| crystal | symmetry | method | remark | D_calc [g/cm³] | experiment |
|---|---|---|---|---|---|
| FLuO3Se | No. 11 | DFT-r2SCAN | elastically unstable | 5.56 | - |
| Nb2SnTi | No. 131 | DFT-r2SCAN | - | 7.92 | - |
| Al2IrMn2Ni2Pt | No. 115 | DFT-r2SCAN | - | 10.5 | - |
| Co2PdSe6 | No. 12 | r2SCAN+rVV10 | elastically unstable | 6.54 | - |
| AlO4V | No. 82 | DFT-r2SCAN | - | 1.93 | - |
| AgF6PdSr | No. 163 | DFT-r2SCAN | - | 5.13 | - |
| Cr2V2OF6 | Fd-3m | r2SCAN+U | - | 4.28 | - |
| Ga3La7N2 | No. 65 | DFT-r2SCAN | - | 6.39 | - |
| Ti6InSi | P-6m2 | DFT-r2SCAN | - | 5.34 | - |
| SrAl(PO4)2 | P-3m1 | DFT-r2SCAN | elastically unstable | 3.37 | - |
| CaFe2Ga | No. 51 | DFT-r2SCAN | - | 5.12 | - |
| La4Pt7 | No. 21 | DFT-r2SCAN | - | 12.9 | - |
| PtSn3Y | No. 107 | DFT-r2SCAN | - | 8.38 | - |
| Ba2Ir3PdSb4 | No. 115 | DFT-r2SCAN | - | 10.2 | - |
| Ag2F7ScZn | No. 44 | DFT-r2SCAN | - | 4.96 | - |
| Ni9Pd2Pt | No. 123 | DFT-r2SCAN | - | 11 | - |
| elpasolite F6KRb2Y | No. 225 | DFT-r2SCAN | - | 3.39 | - |
| La4In2C | I41/amd | DFT-r2SCAN | - | 6.51 | - |
| NiSi3 | No. 11 | DFT-r2SCAN | - | 4.24 | - |
| Au2F8Fe | No. 14 | r2SCAN+U | - | 6.36 | - |
| NpF4 | C2/c | DFT-r2SCAN | - | 6.81 | density 6.8 g/cm³ (monoclinic, ZrF4 type) |
| AgBa2CuF2Te2 | No. 115 | DFT-r2SCAN | - | 6.36 | - |
| AgGa8 | No. 139 | DFT-r2SCAN | elastically unstable | 6.97 | - |
| rutile-type CaBr2 | P42/mnm | r2SCAN+rVV10 | - | 3.35 | CaBr2 (Pnnm): density 3.35 g/cm³ (298 K) |
| Sr2Pd4Sn3Ge | P-4m2 | DFT-r2SCAN | - | 7.59 | - |
| Bi4Ga2In3 | No. 12 | r2SCAN+rVV10 | - | 8.70 | - |
| ScSnTa | No. 129 | DFT-r2SCAN | elastically unstable | 8.86 | - |
| O6RuSrTi | No. 3 | DFT-r2SCAN | - | 4.51 | - |
| Ba3LaNb3O12 | R3m | DFT-r2SCAN | - | 6.42 | - |
| Ag3Ba2GaIn4 | No. 115 | DFT-r2SCAN | - | 6.99 | - |
| AuSiTe | No. 12 | r2SCAN+rVV10 | - | 8.10 | - |
| Cs3YF6 | I4/mmm | DFT-r2SCAN | - | 3.95 | - |